Calculated properties

AgCrF6 (P-1) | r²SCAN+U | ∂E_g/∂p: -13.1 meV/GPa | calculated V(dE_g/dV): 0.38 eV | calculated dE_g^dir/d ln V: 0.19 eV | logarithmic volume derivative of the magnetic moment: -0.10 | B: 28.9 GPa
Zn₂Ba₂SbAsF₂ (P4mm) | DFT (r2SCAN) | ∂E_g/∂p: -4.2 meV/GPa | calculated V(dE_g/dV): 0.21 eV | calculated dE_g^dir/d ln V: 0.21 eV | B: 50.1 GPa
Sc2O2S (P63/mmc) | DFT (r2SCAN) | ∂E_g/∂p: 15.4 meV/GPa | calculated V(dE_g/dV): -2.32 eV | calculated dE_g^dir/d ln V: -1.82 eV | B: 151 GPa
double perovskite TaScCa₂O₆ | DFT (r2SCAN) | ∂E_g/∂p: 10.9 meV/GPa | calculated V(dE_g/dV): -1.84 eV | calculated dE_g^dir/d ln V: -1.84 eV | B: 169 GPa
TlNaFr₂F₆ (Fm-3m) | DFT (r2SCAN) | ∂E_g/∂p: 46.1 meV/GPa | calculated V(dE_g/dV): -1.74 eV | calculated dE_g^dir/d ln V: -1.74 eV | B: 37.8 GPa
AgSeO3 (C2/m) | r²SCAN+rVV10 | ∂E_g/∂p: -46.9 meV/GPa | calculated V(dE_g/dV): 1.21 eV | calculated dE_g^dir/d ln V: 0.51 eV | logarithmic volume derivative of the magnetic moment: -0.04 | B: 25.7 GPa
anhydrous zinc sulfate (I-4) | DFT (r2SCAN) | ∂E_g/∂p: 16.3 meV/GPa | calculated V(dE_g/dV): -0.29 eV | calculated dE_g^dir/d ln V: -1.83 eV | B: 17.6 GPa
VBa₂O₄ (I4/mmm) | r²SCAN+U | ∂E_g/∂p: -28.8 meV/GPa | calculated V(dE_g/dV): 2.90 eV | calculated dE_g^dir/d ln V: 2.39 eV | logarithmic volume derivative of the magnetic moment: 0.52 | B: 101 GPa